Calculated properties

Within r2SCAN+D3(BJ), TiSnTaS6 (P3m1) (ε_biax = +2% in the (0001) plane, all other strains zero) is found to have a N(E) within ~0.2 eV of EF of 0.320 states/eV per atom, an E_strain of 9.308 meV atom⁻¹ and a direction-averaged in-plane stress σip (positive for tension) of 3.617 GPa.
O3-LiMoO2 was studied in PBEsol, where its N(E) within ~0.2 eV of EF equals 0.247 states/eV per atom and its average vF equals 6.701 10⁵ m/s.
TiRu2Cu (P4/mmm) (at the lattice parameters of TiRu2Al) was studied in PBEsol, where its N(E) within ~0.2 eV of EF equals 1.248 states/eV per atom and its average vF equals 3.092 10⁵ m/s.
HfTa2Ge6 (C222) (-3% biaxial strain parallel to (100)) was studied in SCAN, where its N(E) within ~0.2 eV of EF equals 0.241 states/eV per atom.
Within r²SCAN, TaMo3C4 (Pm-3m) (remark: doubtful) is found to have a N(E) within ~0.2 eV of EF of 0.549 states/eV per atom and an elastic stiffness constant C11 of 683.5 GPa.
L10 NiFe (P4/mmm) (at 20 GPa) was studied in PBEsol, where its N(E) within ~0.2 eV of EF equals 0.603 states/eV per atom, its average vF equals 4.772 10⁵ m/s, its near-EF spin polarization equals -27.88 % and its largest atomic spin magnetic moment equals 2.518 μ_B. In the lab, Fe0.5Ni0.5 (alloy, Fm-3m) at ambient pressure shows an ordered moment of 2.6 μB (for Fe, neutron diffraction and magnetometry).
Hf2VCN2 (I4mm) was studied in PBEsol (remark: not the ground state), where its N(E) within ~0.2 eV of EF equals 0.538 states/eV per atom, its near-EF spin polarization equals 19.08 %, its largest atomic spin magnetic moment equals 0.421 μ_B, its free-carrier plasma energy averaged over all directions equals 5.007 eV, its ab-plane unscreened plasma frequency equals 5.733 eV and its free-carrier plasma energy in the c direction equals 3.080 eV.
MgGe2TiTe5 (P3m1) (applied [1-100]–[0001] shear of +2.25%) was studied in rev-vdW-DF2, where its N(E) within ~0.2 eV of EF equals 0.409 states/eV per atom, its near-EF spin polarization equals 31.95 %, its largest atomic spin magnetic moment equals 0.246 μ_B, its E_strain equals 0.347 meV atom⁻¹ and its shear stress component equals 0.190 GPa.
ZrTiInN (P-6m2) was studied in PW91, where its N(E) within ~0.2 eV of EF equals 0.520 states/eV per atom.
TiCuAl2 (P4/mmm) was studied in PBEsol, where its N(E) within ~0.2 eV of EF equals 0.452 states/eV per atom, its average vF equals 4.599 10⁵ m/s, its modulus of rigidity (Hill average) equals 80.73 GPa, its aggregate Young's modulus Y (VRH) equals 199.3 GPa, its elastic stiffness constant C11 equals 212.7 GPa and its elastic stiffness constant C12 equals 78.88 GPa.
Within r²SCAN, Na2Mg2CSe (Pmm2) is found to have a N(E) within ~0.2 eV of EF of 0.044 states/eV per atom.
Within PBE, PtAgSnSb (Pmn2_1) is found to have a N(E) within ~0.2 eV of EF of 0.483 states/eV per atom.
Within PW91, a 2D form of HfTe2 (+2% equibiaxial in-plane strain) (remark: doubtful) is found to have a N(E) within ~0.2 eV of EF of 0.159 states/eV per atom.
Within SCAN, NiAs-type MoN (applied [1-100]–[11-20] shear of +6.75%) is found to have a N(E) within ~0.2 eV of EF of 0.464 states/eV per atom and an average vF of 7.107 10⁵ m/s.
MoAg (Cmmm) (uniaxial strain ∥ [100]: +1.5%) was studied in revTPSS, where its N(E) within ~0.2 eV of EF equals 0.684 states/eV per atom and its average vF equals 5.670 10⁵ m/s.
Within LDA, A15 Nb3Ir (+2.4% biaxial strain parallel to (001)) (remark: doubtful: the k-mesh, or the interpolation on it, may be too coarse) is found to have a N(E) within ~0.2 eV of EF of 0.701 states/eV per atom.
Within PW91, a 2D form of MoReS4 is found to have a N(E) within ~0.2 eV of EF of 0.564 states/eV per atom.
RuAl4 (C2/m) (pressure: 10 GPa) was studied in PBE, where its N(E) within ~0.2 eV of EF equals 0.298 states/eV per atom.
L12 Pd3Au (-1% biaxial strain parallel to (110)) was studied in RPBE, where its N(E) within ~0.2 eV of EF equals 1.276 states/eV per atom.
Within PBE+SOC, IrPt3Ge4 (Pm) is found to have a N(E) within ~0.2 eV of EF of 0.295 states/eV per atom.
Within PBEsol, Ru2PtNi (P4mm) (ε_biax = +2.4% in the (001) plane, all other strains zero) is found to have a N(E) within ~0.2 eV of EF of 1.369 states/eV per atom, an average vF of 3.361 10⁵ m/s, an E_strain of 29.29 meV atom⁻¹ and a direction-averaged in-plane stress σip (positive for tension) of 13.71 GPa.
Ti4HfCN4 (R3m) was studied in r²SCAN, where its N(E) within ~0.2 eV of EF equals 0.370 states/eV per atom.
Heusler Co2VSi (at the lattice parameters of Co2FeSi) was studied in PBEsol, where its N(E) within ~0.2 eV of EF equals 1.022 states/eV per atom, its average vF equals 1.914 10⁵ m/s, its near-EF spin polarization equals 21.59 % and its largest atomic spin magnetic moment equals 0.968 μ_B.
Sn2Pb3Si3 (P3m1) was studied in PBEsol, where its N(E) within ~0.2 eV of EF equals 0.151 states/eV per atom.